Formula  Symmetry  Functional  Mean bond length at the Si site for 2-fold coordination [angstrom]  Mean bond length at the Ge site for 2-fold coordination [angstrom]
monoclinic Sc4Si3Ge  #8  DFT (r2SCAN)  2.461  2.507